Crystal	Symmetry	Case	Method	EA [eV]
ordered Zr<sub>0.5</sub>Ti<sub>0.5</sub>O<sub>2</sub>(001)	P2/c	10.3 Å thick	GGA-PBE	3.83
Cd<sub>2</sub>ZnS<sub>3</sub>(11-20)	P3m1	6.1 Å thick	GGA-PBEsol	4.10